Simulation summary

| Formula | Symmetry | Case | Theory | Lattice thermal conductivity in its best direction at 300 K by the Boltzmann equation in r2SCAN [W/(m K)] | Mean lattice thermal conductivity with one isotope of each element at 300 K by the Boltzmann equation in r2SCAN [W/(m K)] | Share of the heat-carrying phonons' scattering that is by four-phonon collisions at 300 K by the Boltzmann equation in r2SCAN [%] | Free path beyond which half of the heat is carried at 300 K by the Boltzmann equation in r2SCAN [nm] | Lattice thermal conductivity along a at 300 K by the Boltzmann equation in r2SCAN [W/(m K)] | Lattice thermal conductivity along b at 300 K by the Boltzmann equation in r2SCAN [W/(m K)] |
|---|---|---|---|---|---|---|---|---|---|
| zinc diarsenide | P2₁/c | temperature: 300 | r2SCAN | 10.26 | 8.33 | 6.6 | 130.4 | 7.34 | 7.25 |